DFT results

crystal	symmetry	functional	result
InScTe₃	Cm	r2SCAN	theoretical band gap 0.19 eV
BiSbSeTe₂	Pm	r2SCAN	electron effective mass 0.17 electron masses